Calculated properties

r²SCAN gives ZnPdPt2O6 [Cmmm] a first moment of the normalized zinc partial phonon density of states of 137 cm-1, a first moment of the normalized palladium partial phonon density of states of 222 cm-1, a first moment of the normalized platinum partial phonon density of states of 204 cm-1 and a first moment of the normalized oxygen partial phonon density of states of 525 cm-1.